First-principles data

ordered InP₀.₂₅Sb₀.₇₅ (R3m); PET-OMAD-S (machine-learned potential) (remark: without LO-TO splitting); ω_max(Γ): 294 cm⁻¹
ordered Sc₀.₂₅Al₀.₇₅N (P3m1); PBEsol (remark: without LO-TO splitting); ω_max(Γ): 795 cm⁻¹
Ti2ZnN (P63/mmc), +1% biaxial strain in the (0001) plane; HSE06 (remark: without LO-TO splitting); ω_max(Γ): 610 cm⁻¹
ordered Ga₁.₅Al₀.₅NP (Cm); r²SCAN (remark: without LO-TO splitting); ω_max(Γ): 571 cm⁻¹